DFT results

CuCa2Si (R3m, #160) by r²SCAN+rVV10 → ratio of absorption cross-section to particle volume for a small sphere suspended in water at wavelengths of 400 to 700 nm 35 μm²/μm³, ratio of absorption cross-section to particle volume for a small sphere suspended in water at wavelengths of 700 to 1350 nm 8.3 μm²/μm³
Ga3In3ZnGe2 (P-62m, #189) by r2SCAN meta-GGA → ratio of absorption cross-section to particle volume for a small sphere suspended in water at wavelengths of 400 to 700 nm 4.5 μm²/μm³, ratio of absorption cross-section to particle volume for a small sphere suspended in water at wavelengths of 700 to 1350 nm 1.6 μm²/μm³
Ir3RuHf4 (I4/mmm, #139) by r2SCAN meta-GGA → ratio of absorption cross-section to particle volume for a small sphere suspended in water at wavelengths of 400 to 700 nm 15 μm²/μm³, ratio of absorption cross-section to particle volume for a small sphere suspended in water at wavelengths of 700 to 1350 nm 6.0 μm²/μm³
Al4Ga2PdCa (P4/mmm, #123) by r2SCAN meta-GGA → ratio of absorption cross-section to particle volume for a small sphere suspended in water at wavelengths of 400 to 700 nm 12 μm²/μm³, ratio of absorption cross-section to particle volume for a small sphere suspended in water at wavelengths of 700 to 1350 nm 7.2 μm²/μm³
TaPd4Pt (C2/m) by r2SCAN meta-GGA → ratio of absorption cross-section to particle volume for a small sphere suspended in water at wavelengths of 400 to 700 nm 11 μm²/μm³, ratio of absorption cross-section to particle volume for a small sphere suspended in water at wavelengths of 700 to 1350 nm 4.4 μm²/μm³
Zr2AlSe (Cmcm) by r2SCAN meta-GGA → ratio of absorption cross-section to particle volume for a small sphere suspended in water at wavelengths of 400 to 700 nm 17 μm²/μm³, ratio of absorption cross-section to particle volume for a small sphere suspended in water at wavelengths of 700 to 1350 nm 6.3 μm²/μm³
GaRuTa (P-62m, #189) by r2SCAN meta-GGA → ratio of absorption cross-section to particle volume for a small sphere suspended in water at wavelengths of 400 to 700 nm 7.6 μm²/μm³, ratio of absorption cross-section to particle volume for a small sphere suspended in water at wavelengths of 700 to 1350 nm 2.0 μm²/μm³
ZrNbSnC (P-3m1) by r2SCAN meta-GGA → ratio of absorption cross-section to particle volume for a small sphere suspended in water at wavelengths of 400 to 700 nm 14 μm²/μm³, ratio of absorption cross-section to particle volume for a small sphere suspended in water at wavelengths of 700 to 1350 nm 6.0 μm²/μm³